* Bi1 Ga1 Te2 Zr2 (space group P-4m2), neutral Ga-on-Te antisite defect, 24-atom cell, from the pure elements: rev-vdW-DF2 (remark: doubtful: it includes the strain energy of another functional's geometry) defect formation enthalpy ΔHf 1.4 eV